PbMg2S3 (space group P-3m1, #164) by PET-OMAD-S (machine-learned potential) => Voigt–Reuss–Hill shear modulus 41.58 GPa, VRH-averaged elastic modulus E 103.3 GPa, second-order elastic constant C11 115.0 GPa, second-order elastic constant C12 39.73 GPa, second-order elastic constant C13 41.68 GPa, second-order elastic constant C33 126.5 GPa